DFT results

At the HSE level, the (010) surface of wolframite-type ScNbO4 in P2/c (5.7 Å film) (remark: doubtful: the cells may differ in a second way, such as a distortion that only some of them made, so their differences needn't come from the stated change) shows a specific surface energy of 0.80 J m⁻².
According to rigid-ion Morse (force field), Mg₂CrFeAl₂O₈ in Imm2 (remark: not the ground state) has an isotropic shear modulus μ (Hill approximation) of 64.39 GPa, a modulus of elasticity (Hill average) of 174.9 GPa, a highest zone-center phonon frequency of the computed cell of 886.2 cm^-1, an energy relative to the composition-weighted average of MgFeAlO₄ and MgCrAlO₄ in their Imma forms of 0.630 meV atom⁻¹, a VRH Poisson's ratio of 0.358 and a longitudinal wave velocity of the polycrystalline aggregate of 8.386 km/s.